transition state of the gas-phase ligand metathesis of TiF₄ with Ga(CH₃)₃ yielding Ti(CH₃)F₃ and Ga(CH₃)₂F, step 1 of the 2-step path with 2S+1 = 1
functional: ωB97X-D3(BJ)
length of the Ti–F bond that is cleaved in the reaction: 1.93 Å
titanium-fluorine bond order from Mayer analysis for the bond that the reaction breaks: 0.52
length of the Ga–C bond that is cleaved in the reaction: 2.16 Å
gallium-carbon bond order from Mayer analysis for the bond that the reaction breaks: 0.47
Ti–C distance (bond formed in the reaction): 2.32 Å
Mayer bond order for the titanium–carbon bond established in the course of the reaction: 0.66